Calculated properties

Calculations on TlAg3O3 in P2/c with r2SCAN meta-GGA yield a ΔHf of -0.36 eV/atom. Calculations on Li₂SiSe₃ in No. 36 with r²SCAN+rVV10 yield a ΔHf of -0.99 eV/atom. Calculations on LaCu3Cr4O12 in Im-3 with r²SCAN+U yield a ΔHf of -2.02 eV/atom. Calculations on BaBe4F10 in I-4 with r²SCAN+rVV10 yield a ΔHf of -3.56 eV/atom. With r2SCAN meta-GGA, we obtain for TlBiF₄ in No. 31 a ΔHf of -2.37 eV/atom. Calculations on S₃O₄Cl₄ in No. 1 with rev-vdW-DF2 yield a ΔHf of -0.70 eV/atom. Calculations on Ni2MnSi in Fm-3m with r2SCAN meta-GGA yield a ΔHf of -0.44 eV/atom. Calculations on osmium dioxide (OsO₂) in No. 12 with DFT (PBEsol) yield a ΔHf of -0.98 eV/atom. In experiments on OsO2 (P42/mnm), the formation enthalpy is -70.4 kcal/mol (298 K).